Relaxed structures from a DFT study of interstitial N at the perfect screw dislocation in Ge (Fd-3m)

They can include metastable forms and reference structures, such as a clean host or a free molecule. Learned potentials proposed many of the starting structures, and made any amorphous part.

The defect in the dipole's cell (Ge576N, charge -1), relaxed in r2SCAN:
577
Lattice="21.2816 -19.7002 2.0054 20.7081 19.7002 -2.014 0 0 16.0607" pbc="T T T"
Ge 30.173 10.263 -0.995
Ge 27.84 9.485 -0.768
Ge 13.869 6.901 -0.668
Ge 13.869 9.361 -0.74
Ge 25.533 6.189 -0.558
Ge 16.186 10.208 -0.591
Ge 23.177 10.286 -0.564
Ge 16.177 12.67 -0.56
Ge 25.484 13.596 -0.603
Ge 18.56 6.137 -0.492
Ge 20.875 6.982 -0.479
Ge 20.859 9.442 -0.524
Ge 23.164 12.748 -0.512
Ge 18.493 13.509 -0.474
Ge 18.597 3.679 -0.345
Ge 18.462 15.969 -0.336
Ge 20.769 16.823 -0.309
Ge 14.199 -0.473 0.048
Ge 16.46 0.377 -0.036
Ge 33.639 0.421 0.006
Ge 40.777 0.404 0.01
Ge 20.694 19.279 -0.05
Ge 5.829 0.47 0.089
Ge 25.803 -3.643 0.402
Ge 14.122 -2.936 0.372
Ge 5.711 2.917 0.376
Ge 36.066 3.661 0.432
Ge 28.149 -2.833 0.53
Ge 30.342 0.755 0.596
Ge 33.743 2.853 0.601
Ge 8.046 3.664 0.629
Ge 11.841 -3.871 0.67
Ge 8.047 6.142 0.73
Ge 11.829 -6.289 0.751
Ge 30.455 -6.987 0.855
Ge 31.352 6.994 0.896
Ge 10.361 9.411 1
Ge 31.36 9.451 0.963
Ge 9.473 -6.977 1.09
Ge 10.363 6.945 1.085
Ge 32.757 -6.124 1.176
Ge 32.729 -3.623 1.222
Ge 28.993 6.32 1.243
Ge 12.693 10.204 1.212
Ge 28.976 3.909 1.336
Ge 26.676 10.3 1.29
Ge 7.061 -2.773 1.442
Ge 12.759 2.794 1.401
Ge 15.057 6.1 1.386
Ge 17.363 9.401 1.434
Ge 24.352 9.472 1.426
Ge 26.671 12.767 1.351
Ge 15.001 13.493 1.432
Ge 15.079 3.639 1.544
Ge 22.05 6.167 1.537
Ge 17.376 6.941 1.487
Ge 24.365 7.011 1.458
Ge 19.68 10.243 1.482
Ge 19.665 12.702 1.526
Ge 21.979 13.547 1.52
Ge 4.745 -3.637 1.566
Ge 35.072 -2.906 1.569
Ge 26.729 2.899 1.591
Ge 10.758 -0.565 1.676
Ge 19.775 2.857 1.698
Ge 22.082 3.706 1.674
Ge 21.943 16.005 1.665
Ge 26.757 0.413 1.822
Ge 34.953 -0.453 1.918
Ge 17.557 -0.453 2.032
Ge 24.462 -0.387 1.981
Ge 2.273 0.438 1.993
Ge 12.979 0.368 1.964
Ge 19.86 0.403 1.976
Ge 37.28 0.383 2.011
Ge 6.97 -0.341 2.118
Ge 20.027 -16.841 2.286
Ge 22.335 -15.986 2.302
Ge 22.262 -3.692 2.297
Ge 17.608 -2.909 2.274
Ge 24.572 -2.838 2.335
Ge 22.316 -13.527 2.436
Ge 19.967 -6.993 2.438
Ge 22.282 -6.15 2.445
Ge 15.298 -3.75 2.382
Ge 37.252 2.835 2.374
Ge 4.538 3.738 2.389
Ge 17.659 -12.75 2.487
Ge 24.632 -12.688 2.51
Ge 17.655 -10.29 2.533
Ge 24.635 -10.226 2.541
Ge 19.972 -9.453 2.485
Ge 15.308 -6.205 2.524
Ge 15.339 -13.578 2.585
Ge 26.962 -6.923 2.612
Ge 10.627 -2.889 2.617
Ge 12.989 -9.483 2.744
Ge 26.952 -9.382 2.68
Ge 12.993 -7.034 2.746
Ge 29.327 -3.66 2.679
Ge 32.531 3.705 2.719
Ge 29.301 -6.133 2.805
Ge 9.201 3.002 2.763
Ge 32.54 6.16 2.839
Ge 9.101 0.593 3.05
Ge 30.173 10.281 3.03
Ge 30.118 0.681 3.141
Ge 33.966 -7.035 3.188
Ge 8.298 -6.122 3.169
Ge 11.553 6.105 3.162
Ge 8.314 -3.649 3.288
Ge 31.628 -2.859 3.313
Ge 30.176 3.093 3.295
Ge 11.556 3.636 3.311
Ge 13.878 6.925 3.347
Ge 27.836 7.057 3.306
Ge 13.867 9.389 3.269
Ge 27.837 9.509 3.286
Ge 16.189 10.215 3.422
Ge 23.173 10.279 3.449
Ge 25.478 13.583 3.401
Ge 18.552 6.13 3.521
Ge 25.529 6.196 3.464
Ge 20.869 6.975 3.532
Ge 20.855 9.436 3.489
Ge 16.175 12.676 3.451
Ge 23.16 12.74 3.5
Ge 18.491 13.517 3.539
Ge 36.256 -3.745 3.572
Ge 3.538 -2.835 3.635
Ge 16.274 2.813 3.612
Ge 25.555 3.732 3.587
Ge 38.57 -2.906 3.691
Ge 23.249 2.893 3.706
Ge 18.587 3.669 3.666
Ge 18.461 15.978 3.678
Ge 20.768 16.826 3.709
Ge 27.964 -0.326 3.881
Ge 3.371 -0.392 3.987
Ge 21.034 -0.417 4.009
Ge 38.521 -0.447 3.955
Ge 16.324 0.369 3.985
Ge 23.323 0.437 3.968
Ge 40.824 0.402 4.003
Ge 20.692 19.28 3.995
Ge 14.002 -0.489 4.098
Ge 33.974 0.385 4.065
Ge 5.631 0.457 4.067
Ge 23.513 -16.809 4.281
Ge 18.857 -16.023 4.332
Ge 18.779 -3.726 4.299
Ge 21.087 -2.873 4.27
Ge 18.799 -6.184 4.438
Ge 25.762 -3.634 4.413
Ge 14.12 -2.936 4.387
Ge 31.771 -0.565 4.383
Ge 5.709 2.919 4.391
Ge 36.065 3.655 4.447
Ge 18.833 -13.562 4.47
Ge 25.805 -13.506 4.519
Ge 21.15 -12.718 4.456
Ge 21.145 -10.256 4.495
Ge 23.465 -9.415 4.534
Ge 16.483 -7.02 4.52
Ge 23.462 -6.951 4.479
Ge 28.08 -2.77 4.525
Ge 14.167 -12.764 4.644
Ge 16.485 -9.477 4.558
Ge 25.782 -6.104 4.573
Ge 11.784 -3.68 4.647
Ge 33.746 2.816 4.6
Ge 28.128 -12.692 4.691
Ge 14.169 -10.312 4.703
Ge 28.131 -10.234 4.703
Ge 7.99 3.854 4.683
Ge 11.783 -6.157 4.754
Ge 8.001 6.272 4.759
Ge 30.472 -6.994 4.877
Ge 31.348 6.985 4.912
Ge 30.462 -9.455 4.955
Ge 10.367 9.415 5.013
Ge 31.354 9.445 4.979
Ge 9.467 -6.955 5.118
Ge 10.358 6.956 5.091
Ge 32.824 -6.291 5.195
Ge 32.833 -3.865 5.254
Ge 29.022 6.211 5.275
Ge 12.701 10.188 5.252
Ge 26.654 10.332 5.315
Ge 7.068 -2.814 5.425
Ge 12.77 2.755 5.447
Ge 29.017 3.751 5.391
Ge 15.057 6.081 5.397
Ge 17.362 9.399 5.448
Ge 24.344 9.473 5.444
Ge 26.652 12.785 5.377
Ge 17.374 6.935 5.504
Ge 24.354 7.011 5.476
Ge 19.681 10.243 5.496
Ge 19.665 12.705 5.54
Ge 15.014 13.483 5.459
Ge 21.983 13.551 5.534
Ge 4.748 -3.658 5.569
Ge 35.107 -2.931 5.597
Ge 26.708 2.925 5.615
Ge 15.089 3.616 5.562
Ge 22.04 6.17 5.552
Ge 9.068 0.545 5.692
Ge 19.765 2.858 5.711
Ge 22.071 3.711 5.689
Ge 21.946 16.012 5.681
Ge 26.814 0.468 5.896
Ge 17.555 -0.454 5.998
Ge 35.182 -0.469 5.971
Ge 6.847 -0.388 5.985
Ge 24.505 -0.385 6.003
Ge 19.842 0.403 5.963
Ge 37.439 0.378 6.034
Ge 12.864 0.323 6.128
Ge 2.282 0.436 6.06
Ge 20.041 -16.843 6.296
Ge 22.347 -15.994 6.314
Ge 22.257 -3.687 6.316
Ge 17.599 -2.908 6.28
Ge 22.325 -13.535 6.45
Ge 15.293 -3.755 6.401
Ge 24.568 -2.835 6.363
Ge 37.273 2.824 6.379
Ge 4.536 3.735 6.402
Ge 17.658 -12.749 6.504
Ge 24.641 -12.694 6.525
Ge 19.972 -9.45 6.503
Ge 19.966 -6.991 6.457
Ge 15.306 -6.211 6.532
Ge 22.282 -6.147 6.462
Ge 15.34 -13.584 6.61
Ge 17.654 -10.29 6.55
Ge 24.634 -10.235 6.556
Ge 26.953 -6.957 6.619
Ge 9.2 2.868 6.629
Ge 12.98 -9.481 6.73
Ge 26.96 -9.423 6.687
Ge 12.983 -7.023 6.711
Ge 29.272 -3.671 6.657
Ge 32.505 3.647 6.73
Ge 29.278 -6.143 6.806
Ge 10.63 -3.016 6.782
Ge 32.522 6.123 6.846
Ge 31.728 -0.629 6.979
Ge 30.169 10.272 7.043
Ge 10.73 -0.608 7.064
Ge 8.276 -6.116 7.197
Ge 31.627 -3.048 7.19
Ge 11.532 6.095 7.168
Ge 33.987 -7.062 7.254
Ge 8.275 -3.649 7.336
Ge 11.515 3.625 7.293
Ge 27.826 7.061 7.282
Ge 13.878 9.34 7.281
Ge 27.832 9.506 7.278
Ge 30.187 2.903 7.375
Ge 13.873 6.886 7.357
Ge 16.187 10.203 7.441
Ge 25.481 13.599 7.433
Ge 18.56 6.137 7.54
Ge 25.522 6.2 7.479
Ge 20.857 9.442 7.508
Ge 23.175 10.287 7.468
Ge 16.179 12.667 7.476
Ge 23.162 12.749 7.52
Ge 36.28 -3.758 7.596
Ge 3.553 -2.84 7.644
Ge 16.292 2.824 7.641
Ge 25.542 3.741 7.62
Ge 20.874 6.982 7.554
Ge 18.493 13.509 7.56
Ge 38.582 -2.911 7.719
Ge 23.236 2.893 7.72
Ge 18.599 3.678 7.688
Ge 18.459 15.969 7.705
Ge 20.765 16.822 7.729
Ge 33.841 0.318 7.923
Ge 38.542 -0.458 8.018
Ge 3.498 -0.393 8.021
Ge 20.993 -0.42 8.013
Ge 27.833 -0.393 8.014
Ge 16.466 0.379 7.998
Ge 23.291 0.435 7.965
Ge 40.815 0.404 8.042
Ge 20.678 19.275 8.007
Ge 14.203 -0.472 8.081
Ge 5.821 0.467 8.123
Ge 23.51 -16.807 8.308
Ge 18.868 -16.02 8.341
Ge 18.766 -3.724 8.312
Ge 21.073 -2.875 8.286
Ge 30.039 0.569 8.259
Ge 25.752 -3.668 8.429
Ge 14.124 -2.935 8.404
Ge 5.707 2.915 8.407
Ge 36.065 3.626 8.446
Ge 18.839 -13.562 8.481
Ge 25.807 -13.508 8.544
Ge 21.152 -12.721 8.466
Ge 21.144 -10.263 8.508
Ge 23.461 -9.423 8.547
Ge 16.471 -7.025 8.536
Ge 23.455 -6.964 8.494
Ge 18.786 -6.184 8.453
Ge 16.475 -9.485 8.573
Ge 25.774 -6.131 8.584
Ge 28.068 -2.825 8.564
Ge 33.75 2.76 8.576
Ge 14.147 -12.767 8.657
Ge 14.147 -10.298 8.714
Ge 28.125 -10.224 8.748
Ge 11.842 -3.868 8.702
Ge 8.043 3.659 8.659
Ge 28.122 -12.676 8.758
Ge 11.829 -6.286 8.784
Ge 8.043 6.136 8.758
Ge 30.464 -6.992 8.882
Ge 31.35 6.981 8.923
Ge 30.463 -9.456 8.967
Ge 10.359 9.395 9.024
Ge 31.358 9.443 8.992
Ge 9.472 -6.971 9.125
Ge 10.36 6.933 9.111
Ge 32.796 -6.23 9.209
Ge 12.702 10.153 9.241
Ge 32.801 -3.774 9.269
Ge 28.999 3.858 9.348
Ge 28.999 6.282 9.26
Ge 26.672 10.308 9.333
Ge 12.759 2.795 9.433
Ge 15.055 6.102 9.422
Ge 26.67 12.773 9.389
Ge 7.059 -2.772 9.474
Ge 17.375 6.94 9.52
Ge 24.361 7.015 9.497
Ge 17.361 9.4 9.467
Ge 24.349 9.476 9.461
Ge 19.678 10.243 9.515
Ge 14.997 13.479 9.472
Ge 4.741 -3.635 9.6
Ge 35.101 -2.943 9.605
Ge 26.721 2.912 9.623
Ge 15.079 3.641 9.578
Ge 22.047 6.168 9.573
Ge 19.663 12.702 9.561
Ge 21.977 13.547 9.553
Ge 10.758 -0.563 9.706
Ge 19.774 2.857 9.736
Ge 22.081 3.707 9.716
Ge 21.94 16.004 9.701
Ge 35.009 -0.486 9.927
Ge 24.399 -0.397 10.03
Ge 2.261 0.433 10.038
Ge 12.98 0.369 9.995
Ge 19.868 0.404 10.024
Ge 26.662 0.445 9.964
Ge 37.314 0.368 10.028
Ge 17.562 -0.452 10.071
Ge 6.967 -0.34 10.15
Ge 20.034 -16.841 10.316
Ge 22.339 -15.987 10.334
Ge 22.246 -3.7 10.329
Ge 17.609 -2.909 10.309
Ge 15.298 -3.751 10.414
Ge 24.551 -2.847 10.371
Ge 37.248 2.82 10.401
Ge 4.532 3.73 10.421
Ge 22.317 -13.53 10.467
Ge 17.653 -12.764 10.514
Ge 24.631 -12.693 10.54
Ge 19.966 -9.461 10.515
Ge 19.959 -7.001 10.467
Ge 22.272 -6.158 10.474
Ge 15.332 -13.604 10.611
Ge 17.648 -10.302 10.563
Ge 24.631 -10.234 10.571
Ge 26.953 -6.94 10.638
Ge 15.307 -6.208 10.556
Ge 10.627 -2.886 10.648
Ge 26.947 -9.396 10.708
Ge 29.301 -3.681 10.685
Ge 32.545 3.651 10.705
Ge 12.986 -9.489 10.774
Ge 12.992 -7.039 10.777
Ge 29.288 -6.151 10.822
Ge 30.134 0.564 10.827
Ge 9.199 3.003 10.794
Ge 32.543 6.12 10.848
Ge 9.1 0.594 11.08
Ge 30.175 10.278 11.056
Ge 33.986 -7.106 11.224
Ge 8.296 -6.117 11.202
Ge 31.642 -2.977 11.24
Ge 11.55 6.106 11.195
Ge 8.314 -3.645 11.319
Ge 30.213 2.964 11.252
Ge 11.554 3.637 11.342
Ge 27.851 7.027 11.33
Ge 13.863 9.389 11.317
Ge 27.845 9.488 11.312
Ge 13.875 6.925 11.388
Ge 25.478 13.586 11.435
Ge 25.533 6.197 11.499
Ge 20.854 9.436 11.521
Ge 16.187 10.212 11.458
Ge 23.171 10.28 11.483
Ge 16.172 12.672 11.49
Ge 23.161 12.74 11.533
Ge 36.249 -3.756 11.627
Ge 16.273 2.816 11.647
Ge 25.566 3.737 11.63
Ge 18.551 6.129 11.554
Ge 20.867 6.976 11.567
Ge 18.487 13.516 11.575
Ge 38.557 -2.914 11.737
Ge 3.535 -2.835 11.67
Ge 23.26 2.89 11.745
Ge 18.586 3.669 11.701
Ge 18.454 15.977 11.719
Ge 20.761 16.825 11.745
Ge 28.042 -0.35 11.898
Ge 38.448 -0.459 12.034
Ge 3.369 -0.392 12.026
Ge 16.323 0.371 12.02
Ge 23.346 0.436 12.046
Ge 33.951 0.391 12.027
Ge 20.674 19.278 12.034
Ge 31.791 -0.665 12.07
Ge 14.001 -0.488 12.13
Ge 21.049 -0.417 12.064
Ge 40.769 0.391 12.061
Ge 5.63 0.457 12.103
Ge 23.507 -16.815 12.316
Ge 18.782 -3.728 12.333
Ge 21.092 -2.875 12.311
Ge 18.852 -16.03 12.36
Ge 25.761 -3.651 12.436
Ge 14.12 -2.936 12.419
Ge 5.707 2.919 12.424
Ge 18.828 -13.569 12.499
Ge 21.144 -12.725 12.485
Ge 21.139 -10.264 12.524
Ge 23.454 -6.962 12.507
Ge 18.799 -6.186 12.47
Ge 36.06 3.648 12.477
Ge 25.798 -13.515 12.551
Ge 16.482 -9.484 12.587
Ge 23.457 -9.425 12.563
Ge 16.483 -7.024 12.55
Ge 25.772 -6.122 12.599
Ge 28.081 -2.809 12.56
Ge 33.74 2.819 12.621
Ge 14.164 -12.781 12.667
Ge 28.122 -12.705 12.72
Ge 14.166 -10.325 12.731
Ge 28.121 -10.252 12.732
Ge 11.784 -3.681 12.677
Ge 7.989 3.854 12.716
Ge 11.784 -6.159 12.783
Ge 7.999 6.273 12.791
Ge 30.455 -7.028 12.897
Ge 31.358 6.97 12.923
Ge 30.453 -9.479 12.976
Ge 10.361 9.419 13.046
Ge 31.357 9.434 12.999
Ge 9.467 -6.957 13.146
Ge 10.356 6.959 13.124
Ge 32.815 -6.355 13.2
Ge 32.803 -3.952 13.228
Ge 29.052 6.146 13.279
Ge 12.689 10.21 13.297
Ge 26.66 10.321 13.337
Ge 29.069 3.662 13.392
Ge 15.054 6.086 13.436
Ge 26.656 12.777 13.403
Ge 7.07 -2.813 13.456
Ge 12.768 2.757 13.479
Ge 17.373 6.935 13.536
Ge 24.358 7.01 13.509
Ge 17.361 9.398 13.481
Ge 24.347 9.471 13.474
Ge 19.68 10.242 13.528
Ge 15.001 13.489 13.49
Ge 4.749 -3.656 13.602
Ge 35.038 -2.955 13.632
Ge 26.743 2.903 13.641
Ge 15.086 3.619 13.597
Ge 22.043 6.169 13.583
Ge 19.667 12.704 13.57
Ge 21.984 13.551 13.565
Ge 9.07 0.547 13.722
Ge 19.769 2.858 13.744
Ge 22.077 3.711 13.723
Ge 21.951 16.011 13.71
Ge 17.556 -0.456 14.031
Ge 34.953 -0.493 14.048
Ge 6.852 -0.387 14.016
Ge 19.844 0.402 14.004
Ge 26.969 0.46 13.961
Ge 24.61 -0.376 14.065
Ge 2.27 0.434 14.095
Ge 37.271 0.351 14.113
Ge 12.86 0.324 14.158
Ge 20.02 -16.854 14.333
Ge 22.33 -16.008 14.347
Ge 17.601 -2.909 14.312
Ge 15.293 -3.756 14.431
Ge 22.28 -3.681 14.351
Ge 24.599 -2.83 14.398
Ge 30.889 -0.853 14.405
Ge 37.237 2.813 14.424
Ge 4.534 3.734 14.433
Ge 22.311 -13.55 14.481
Ge 17.656 -12.752 14.532
Ge 19.973 -9.45 14.533
Ge 19.972 -6.99 14.488
Ge 22.29 -6.144 14.494
Ge 15.337 -13.588 14.638
Ge 24.625 -12.715 14.556
Ge 17.654 -10.291 14.58
Ge 24.614 -10.262 14.586
Ge 26.914 -7.012 14.645
Ge 15.307 -6.212 14.561
Ge 26.934 -9.463 14.718
Ge 12.983 -7.026 14.739
Ge 29.23 -3.812 14.669
Ge 9.202 2.87 14.661
Ge 12.981 -9.485 14.756
Ge 29.229 -6.241 14.832
Ge 10.629 -3.018 14.811
Ge 32.527 3.693 14.77
Ge 32.536 6.155 14.871
Ge 31.547 -3.102 15.082
Ge 10.729 -0.609 15.094
Ge 8.277 -6.119 15.225
Ge 11.531 6.102 15.202
Ge 33.961 -7.03 15.299
Ge 11.515 3.63 15.326
Ge 27.843 7.033 15.288
Ge 8.276 -3.652 15.366
Ge 30.224 2.967 15.46
Ge 36.25 -3.75 15.626
Ge 25.563 3.729 15.641
Ge 3.557 -2.838 15.674
Ge 16.292 2.822 15.67
Ge 23.253 2.888 15.745
Ge 38.559 -2.909 15.752
N 31.847 0.012 15.843
Ge 3.507 -0.391 16.045
Ge 21.015 -0.419 16.041
Ge 28.215 -0.386 16.024
Ge 23.324 0.43 15.992
Ge 38.486 -0.455 16.051
Ge 23.505 -16.809 16.339
Ge 18.775 -3.721 16.341
Ge 21.084 -2.873 16.316
Ge 18.843 -16.033 16.376
Ge 18.827 -13.569 16.514
Ge 21.144 -12.725 16.497
Ge 21.144 -10.263 16.539
Ge 23.466 -6.955 16.526
Ge 18.793 -6.179 16.483
Ge 25.805 -13.509 16.576
Ge 16.482 -9.476 16.603
Ge 23.462 -9.42 16.578
Ge 16.477 -7.019 16.566
Ge 25.79 -6.116 16.613
Ge 14.158 -12.748 16.687
Ge 14.154 -10.284 16.744
Ge 28.121 -12.675 16.791
Ge 28.123 -10.223 16.781
Ge 30.463 -9.45 17.005
